| Formula | Case | Method | Remark | Shift of the highest occupied level from its position in the polar Pca2_1 film, using anion alignment [eV] | Conduction band minimum relative to that of the polar Pca21 film (aligned at the anions) [eV] |
|---|---|---|---|---|---|
| monoclinic Hf0.5Zr0.5O2, space group P21/c, doped with beryllium (3.12% of cation sites) and containing 1.56% compensating oxygen vacancies | on a (111) polar-phase template at -2% epitaxial strain, in its own energetically favored orientation, one Zr16Hf15BeO63 quasirandom configuration | HSE06 on r²SCAN+rVV10 geometries | not checked against measurements; the monoclinic phase is strongly distorted | -0.05 | 0.10 |
| monoclinic HfO2, space group P21/c, with La on 6.25% and Nb on 6.25% of cation sites | on a (001) polar-phase template at -2% epitaxial strain, in its own energetically favored orientation, one Hf28La2Nb2O64 quasirandom configuration | HSE06 on r²SCAN+rVV10 geometries | not checked against measurements | -0.03 | -0.07 |